First-principles data

## NbO$_2$ (space group P$\bar{4}$2$_1$m, No. 113), without spin polarization
r²SCAN results
density: 5.89 g/cm³
cohesive energy: 6.79 eV/atom
lab value: NbO2 (I41/a): density 5.9 g/cm³ (X-ray); NbO2 (tetragonal, I41/a): cohesive energy 6.9272 eV per atom (0 K)

## Ge$_3$N$_4$ (space group I$\bar{4}$2m, No. 121)
r²SCAN results
density: 5.44 g/cm³
cohesive energy: 4.43 eV/atom
lab value: Ge3N4 (hexagonal): density 5.25 g/cm³ (powder, 298 K)

## Sr$_4$O$_3$ (space group P4/nmm, No. 129)
r²SCAN results
density: 4.05 g/cm³
energy above competing phases: 28 meV/atom
cohesive energy: 4.77 eV/atom
states at Fermi level: 0.19 per eV per atom

## Al$_2$GaFe$_3$ (space group C2/m, No. 12)
r²SCAN results
density: 6.30 g/cm³
cohesive energy: 4.21 eV/atom
states at Fermi level: 0.21 per eV per atom

## U3Si (space group I4/mmm)
r²SCAN results
density: 16.19 g/cm³
energy above competing phases: 3 meV/atom
cohesive energy: 5.52 eV/atom
states at Fermi level: 1.52 per eV per atom
lab value: U3Si (ε, tetragonal, I4/mcm): density 15.57 g/cm³ (298 K)

## GaInZn$_3$N$_4$ (space group P1, No. 1)
r²SCAN results
density: 6.13 g/cm³
energy above competing phases: 29 meV/atom
cohesive energy: 3.36 eV/atom

## TiPb$_2$O$_6$ (space group P4$_2$/mnm, No. 136)
r2SCAN+rVV10 results
density: 8.14 g/cm³
energy above competing phases: 45 meV/atom
cohesive energy: 4.90 eV/atom

## CoGaGe2 (space group I4/mmm)
r²SCAN results
density: 6.83 g/cm³
energy above competing phases: 258 meV/atom
cohesive energy: 3.68 eV/atom
states at Fermi level: 0.33 per eV per atom

## In$_5$Ge$_3$ (space group I4/mmm, No. 139)
r²SCAN results
density: 6.46 g/cm³
energy above competing phases: 139 meV/atom
cohesive energy: 2.82 eV/atom
states at Fermi level: 0.44 per eV per atom

## Ag2BeSiO4 (space group I-4)
r²SCAN results
density: 5.92 g/cm³
energy above competing phases: 9 meV/atom
cohesive energy: 5.13 eV/atom

## AuBO$_2$ (space group P2$_1$/c, No. 14)
r²SCAN results
density: 7.18 g/cm³
energy above competing phases: 125 meV/atom
cohesive energy: 5.32 eV/atom

## RuSbO4 (space group I4_1md)
LAK results
density: 6.82 g/cm³

## ReGaI$_6$ (space group P$\bar{1}$, No. 2)
r2SCAN+rVV10 results
density: 5.08 g/cm³
energy above competing phases: 32 meV/atom
cohesive energy: 2.74 eV/atom

## CrB-type ZrSi
r²SCAN results
density: 5.62 g/cm³
cohesive energy: 6.16 eV/atom
states at Fermi level: 0.244 per eV per atom
lab value: ZrSi (B27 orthorhombic, Pnma): density 5.56 g/cm³

## GeMoO$_4$ (space group P$\bar{1}$, No. 2)
r²SCAN results
density: 6.34 g/cm³
energy above competing phases: 22 meV/atom
cohesive energy: 5.42 eV/atom

## Sn$_4$As$_2$Se (space group R$\bar{3}$m, No. 166)
r2SCAN+rVV10 results
density: 6.36 g/cm³
energy above competing phases: 68 meV/atom
cohesive energy: 3.37 eV/atom
states at Fermi level: 0.29 per eV per atom

## Mg$_2$ScSi$_2$ (space group P4/mbm, No. 127)
r²SCAN results
density: 2.63 g/cm³
energy above competing phases: 121 meV/atom
cohesive energy: 3.71 eV/atom
states at Fermi level: 0.26 per eV per atom

## Ag$_4$ZrAs$_3$ (space group P2$_1$/c, No. 14)
r2SCAN+rVV10 results
density: 8.48 g/cm³
energy above competing phases: 56 meV/atom
cohesive energy: 3.80 eV/atom
states at Fermi level: 0.25 per eV per atom

## CuPtFeCrW$_4$ (space group P2$_1$/m, No. 11)
r²SCAN results
density: 15.55 g/cm³
energy above competing phases: 94 meV/atom
cohesive energy: 6.23 eV/atom
states at Fermi level: 0.58 per eV per atom

## W$_4$Ta$_{36}$KTe$_{10}$ (space group I4/m, No. 87), without spin polarization
r²SCAN results
density: 12.69 g/cm³
cohesive energy: 6.87 eV/atom
states at Fermi level: 0.606 per eV per atom

## Ni$_2$Cu$_2$O$_5$ (space group P2/c, No. 13)
r2SCAN+U results
density: 6.05 g/cm³
energy above competing phases: -3 meV/atom

## MgCr3S4 (space group C2/c)
r²SCAN results
density: 3.79 g/cm³
cohesive energy: 4.03 eV/atom

## Ba2Ag2PbBi2Te4 (space group P-3m1)
r2SCAN+rVV10 results
density: 6.83 g/cm³
energy above competing phases: 80 meV/atom
cohesive energy: 3.46 eV/atom
states at Fermi level: 0.04 per eV per atom

## GaZnKP$_2$ (space group I$\bar{4}$m2, No. 119)
r²SCAN results
density: 3.56 g/cm³
energy above competing phases: 85 meV/atom
cohesive energy: 2.87 eV/atom